formula  case  method  remark  result
reaction Al(CH3)(Cp)* → Al(Cp)* + CH3* on Al/Co-terminated CoAl(110)  -  harmonic transition-state theory on optB88-vdW//rev-vdW-DF2  the same calculation in rev-vdW-DF2 missed its lab check on barriers; an adsorbate's ring lies on the surface, and has nearly left its metal  log10 of the rate constant of the forward reaction in s⁻¹ at 200 °C 0.3; log10 of the rate constant of the forward reaction in s⁻¹ at 300 °C 2.3; log10 of the rate constant of the forward reaction in s⁻¹ at 400 °C 3.7
bond-breaking step that turns adsorbed CH₃C(N)NC into adsorbed CH₂C(N)NC plus hydrogen adatom on Al/Ru-terminated RuAl(110)  -  harmonic transition-state theory on rev-vdW-DF2  this method missed its lab check on barriers  log10 of the rate constant of the forward reaction in s⁻¹ at 200 °C 2.7; log10 of the rate constant of the forward reaction in s⁻¹ at 300 °C 4.4; log10 of the rate constant of the forward reaction in s⁻¹ at 400 °C 5.5; log10 of the reverse rate constant in s⁻¹ at 300 °C, per site at unit coverages 5.8
Cl loss from SiH₂Cl₂* to give SiH₂Cl* and Cl* on the Si-terminated (111) facet of CoSi₂ already carrying 5.4 Co adatoms per nm²  1.12 nm² cell  harmonic transition-state theory on optB88-vdW//rev-vdW-DF2  the same calculation in rev-vdW-DF2 missed its lab check on clean surfaces' barriers; an adsorbed state may be short-lived; it may split as it lands; the barrier may be far too high, as the path may not begin at the reactant's lowest pose; the program warned about an electronic state  log10 of the rate constant of the forward reaction in s⁻¹ at 200 °C -5.9; log10 of the rate constant of the forward reaction in s⁻¹ at 300 °C -2.7; log10 of the rate constant of the forward reaction in s⁻¹ at 400 °C -0.4
CH₃CH(CH₃)OH* → CH₃C(CH₃)OH* + H*, Ru(0001), 3.1 Me-amd nm⁻² precoverage  1.59 nm² cell, Me-amd: N,N'-dimethylacetamidinate  harmonic transition-state theory on optB88-vdW//rev-vdW-DF2  the same calculation in rev-vdW-DF2 missed its lab check on clean surfaces' barriers; the barrier may be too high, as the path starts above the reactants' lowest state; may be too fast, as any rise to the separated fragments isn't counted  log10 of the rate constant of the forward reaction in s⁻¹ at 200 °C -6.0; log10 of the rate constant of the forward reaction in s⁻¹ at 300 °C -3.1; log10 of the rate constant of the forward reaction in s⁻¹ at 400 °C -1.1; common logarithm of the reaction probability per surface collision from the gas phase at 300 °C, layer blocking not included -14.6